Simulation summary

- Ag2AuF6Ga(010) slab in C2/m, #12, 12.8 Å film: HSE06 hybrid DFT mean distance to the nearest neighbour 1.991 Å, distance between the film's outermost nuclei 11.48 Å, shortest distance between two atoms 1.865 Å
- C2NiSc, (100) surface slab, about 8 Å thick, with Fe for the outermost Ni: HSE06 hybrid DFT (remark: doubtful) work function 3.72 eV
- MgTi2C in R3m, (11-20) surface, 9.2 Å film: v2-sregTM work function 3.42 eV
- MgO2Zn in Pmm2, #25, silver at the zinc position (Ag_Zn) (site 2 of 3), 1 in 8: MS0 net spin moment of the cell 1 μB, largest spin moment on one atom 0.322 μB